Calculated properties

Ni3Al2ZnGa [C2/m] / LDA (VWN) (remark: doubtful: it includes the strain energy of another functional's geometry) / energy of mixing ΔE_mix (reference states: Ni3Zn3Ga and Ni3Al3Ga, both in space group R-3m): 1.732 meV per atom